Calculated properties

Formula & Space group & System & Method & Remark & Result \\
\hline
AlB2-type TiB2 & P6/mmm & -4.5% biaxial strain in the (0001) plane & r²SCAN & - & c-axis resistivity–mean free path product 21.94 10⁻¹⁶ Ω m²; strain energy per atom 82.94 meV/atom; mean in-plane stress (negative in compression) -37.55 GPa \\
B2 cobalt monoaluminide & - & -1% uniaxial strain along [001] & optB86b-vdW & - & c-axis resistivity–mean free path product 17.89 10⁻¹⁶ Ω m²; strain energy per atom 0.910 meV/atom; longitudinal stress in uniaxial tension (+) or compression (−) -2.488 GPa \\
Ag2In & R-3m & - & GGA-PBE & - & c-axis resistivity–mean free path product 9.934 10⁻¹⁶ Ω m² \\
TiMoN & I4_1md & - & GGA-PBEsol & - & c-axis resistivity–mean free path product 19.92 10⁻¹⁶ Ω m²; G_VRH 92.71 GPa; polycrystalline Young's modulus (Hill) 240.9 GPa; stiffness matrix element C11 459.3 GPa; stiffness matrix element C12 202.1 GPa; stiffness matrix element C13 134.9 GPa \\
AgCuSb2 & P-3m1 & - & GGA-PBEsol & doubtful & c-axis resistivity–mean free path product 10.90 10⁻¹⁶ Ω m² \\
beryllium (Be) & P6_3/mmc & - & r²SCAN & - & c-axis resistivity–mean free path product 23.33 10⁻¹⁶ Ω m² \\
Zr2Ni & I4/mcm & at 6 GPa & r²SCAN & - & c-axis resistivity–mean free path product 14.35 10⁻¹⁶ Ω m² \\
Si5Sn & R32 & - & GGA-PBEsol & - & c-axis resistivity–mean free path product 5.485 10⁻¹⁶ Ω m² \\
CaCu5 & P6/mmm & on the lattice of YCu5 & GGA-PBEsol & - & c-axis resistivity–mean free path product 6.391 10⁻¹⁶ Ω m² \\
IrO2 & P42/mnm & at 6 GPa & r²SCAN & - & c-axis resistivity–mean free path product 15.81 10⁻¹⁶ Ω m² \\
tantalum monophosphide (TaP) & P-6m2 & - & rev-vdW-DF2 & - & c-axis resistivity–mean free path product 40.64 10⁻¹⁶ Ω m² \\
antiperovskite MgCNi3 & - & -1.2% biaxial strain in the (001) plane & GGA-PBEsol & - & c-axis resistivity–mean free path product 10.78 10⁻¹⁶ Ω m²; strain energy per atom 3.843 meV/atom; mean in-plane stress (negative in compression) -4.986 GPa \\